hexagonal MnBr2 in P6_3mc, neutral Br-site vacancy (site 2 of 2), 24-atom supercell, Br-rich conditions / r²SCAN+rVV10 / formation energy E_f: 4.00 eV
rhombohedral NaLuSe2 in R-3m / HSEsol / calculated electronic band gap: 2.71 eV
monoclinic MgZnCd4S2Se4 in Cm / r2SCAN / electron effective mass: 0.14 mₑ
Sc4TiSb5 in I4/mmm, (001) surface, 14.4 Å film / PBEsol / WF: 4.21 eV
cubic ZrNi4In in F-43m, Cd atom occupying an In lattice site, on 1 of 4 sublattice sites / PBEsol / density of states within about 0.4 eV of the Fermi energy: 0.811 states/eV per atom
orthorhombic In3GaTeSe3 in Pmn2_1, neutral Ga-on-Se antisite (site 3 of 3), cell size N_atoms = 32 / DD-r²SCANH (remark: doubtful) / total magnetic moment per cell: 1 Bohr magnetons
L12 PdCu3 in Pm-3m / optB88-vdW / density of states within about 0.4 eV of the Fermi energy: 0.362 states/eV per atom
tetragonal AuCu4 in I4/mmm / r2SCAN / cell volume per atom: 12.8 Å³ per atom
orthorhombic NpSb2(110) in Cmce, 4.3 Å thick / PBEsol / density of states within about 0.4 eV of the Fermi energy: 2.307 states/eV per atom / spin polarization near EF: 94.02 % / largest single-site spin moment (m_max): 3.668 Bohr magnetons
monoclinic La2GaAl2Si3 in Pm / r2SCAN / E_form: -0.49 eV atom⁻¹
WMoAl2 in P4mm, (110) surface, 6.8 Å film / HSE06 / density of states within about 0.2 eV of the Fermi energy: 0.497 states/eV per atom
rhombohedral CoCu6 in R-3 / r2SCAN / magnetic moment per atom: 0.27 Bohr magnetons per atom